1. NdScSi [I4/mmm, tetragonal]: r2SCAN meta-GGA mean density of states in a window of roughly ±0.2 eV centred on EF 1.976 states/eV per atom, DOS spin polarization near EF 91.08 %, largest local spin magnetic moment μ_spin 3.470 μB
2. SnSi6C [P3m1, trigonal], under 5 GPa: DFT-LDA mean density of states in a window of roughly ±0.2 eV centred on EF 0.191 states/eV per atom
3. IrAg2CuAl4 [P3m1, trigonal], uniaxial strain ε = -0.8% along [11-20]: OFR2 mean density of states in a window of roughly ±0.2 eV centred on EF 0.232 states/eV per atom
4. Co2Al2Si [P-3m1], -2% uniaxial strain along [0001]: r2SCAN+rVV10 mean density of states in a window of roughly ±0.2 eV centred on EF 0.583 states/eV per atom, strain energy Es 4.953 meV atom⁻¹, uniaxial tensile stress (negative in compression) -6.407 GPa